DFT results

Calculations on the reaction Si-H + CH3OH → Si-OCH3 + H2 of one molecule with one Si-H bond in a-SiCN:H with 39 at.% H (modeled as Si₃₆N₂₂C₂₈H₅₄) (at one 1.49 Å bond picked as typical, with the attacked Si bonded to 2 H and 2 C, and the leaving H to 1 Si) with r2SCAN+rVV10 (remark: the glass is a bond-switching model) yield a zero-point correction to the energy of the molecule beside the bond before it reacts (relative to the free gas and the empty glass) of 0.05 eV, a zero-point correction to the transition-state energy (relative to the free gas and the empty glass) of -0.07 eV and a zero-point correction to the reaction energy (from the free gas and the empty glass, with the by-product removed to the gas) of -0.19 eV.

Calculations on the reaction Si-O + CH3OH → Si-OCH3 + H-O of one molecule with one Si-O bond in amorphous organosilicate dielectric (SiCOH) averaging 0.67 methyl groups per silicon atom (simulated as Si₂₇C₁₈O₄₅H₅₄) (at one 1.63 Å bond picked for a low transition state and for a low product, with the attacked Si bonded to 4 O, and the leaving O to 2 Si at an angle of 126° to the bond) with r2SCAN+rVV10 (remark: the glass is a bond-switching model) yield a zero-point correction to the energy of the molecule beside the bond before it reacts (relative to the free gas and the empty glass) of 0.05 eV, a zero-point correction to the transition-state energy (relative to the free gas and the empty glass) of -0.04 eV and a zero-point correction to the reaction energy (from the free gas and the empty glass) of 0.05 eV.

Calculations on the reaction Si-O + H2S → Si-SH + H-O of one molecule with one Si-O bond in amorphous phase of SiO₂ (at one 1.63 Å bond picked for a low transition state, with the attacked Si bonded to 4 O, and the leaving O to 2 Si at an angle of 117° to the bond) with r2SCAN+rVV10 (remark: a learned potential made the glass) yield a zero-point correction to the energy of the molecule beside the bond before it reacts (relative to the free gas and the empty glass) of 0.08 eV, a zero-point correction to the transition-state energy (relative to the free gas and the empty glass) of -0.01 eV and a zero-point correction to the reaction energy (from the free gas and the empty glass) of 0.15 eV.